[HSE06] olivine-type CaYGaO4, (100) surface, GaO-terminated, with 2 O beneath, from the bulk band edges: valence band maximum below the vacuum level = 7.68 eV
[r²SCAN] Gd2Zn(SO4)2(TeO3)2 [P-1], (010) surface, ending in O over O and OTe, from the bulk band edges: valence band maximum below the vacuum level = 7.46 eV
[r²SCAN with HSE06 band edges] double perovskite Sr2InTaO6, V_Sr: luminescence band width at 300 K for capture of an electron by the defect with charge -1 = 0.69 eV
[r²SCAN+rVV10 with HSE06 band edges] CaAl2Si2-type BaCd2As2 [P-3m1], In_Cd, under the most favorable growth conditions for the defect: ΔEf(q = +1) with the Fermi energy at the VBM = -0.32 eV, ΔEf(q = 0) with the Fermi energy at the VBM = 0.66 eV
[r²SCAN+rVV10 with HSE06 band edges] CdInPS [R3m], Li_Cd (remark: further charges may be stable): number of singly occupied orbitals in the 0 charge state = 1, number of singly occupied orbitals in the -1 charge state = 0.00
[r²SCAN] ceria (CeO2) [Fm-3m], neutral V_O, under oxygen-rich conditions: formation energy of the unrelaxed defect = 4.93 eV, Δμ_tot = 0.0 μ_B
[HSE06] ZnSe2O5 [Pbcn], (010) surface, ZnO3-terminated, with 2 Se beneath, from the bulk band edges: valence band maximum below the vacuum level = 7.86 eV
[r²SCAN with HSE06 band edges] rutile TiO2 [P42/mnm], V_Ti: number of singly occupied orbitals in the +2 charge state = 0.00, number of singly occupied orbitals in the +1 charge state = 1, number of singly occupied orbitals in the -4 charge state = 0.00
[r²SCAN] fluorite-type PtGa2 [Fm-3m], (110) surface, terminated by a half layer of PtGa2, with PtGa2 beneath: vacuum work function = 4.53 eV
[r²SCAN with HSE06 band edges] beta-Ga2O3, Cr_Ga, 4i site at (0.34, 0, 0.19): luminescence band width at 300 K for capture of an electron by the defect with charge +1 = 0.64 eV
[r²SCAN] rhombohedral LiTaO3, interstitial Si (Si_i) diffusion, +2 charge state: barrier to long-range migration in three dimensions = 2.81 eV
[r²SCAN+rVV10 with HSE06 band edges] Ag2SnTeS2 [Imm2], Sr_Ag, under the most favorable growth conditions for the defect: defect formation energy with EF halfway between the VBM and CBM = 0.76 eV